DFT results

Formula; Symmetry; Method; Site magnetic moment (max.) [μ_B]; Magnetisation μ_0M [T]; Unsigned degree of spin polarisation at E_F [%]
V₃Mn₂Ru intermetallic; #123; r2SCAN+rVV10; 2.71; 0.01; 6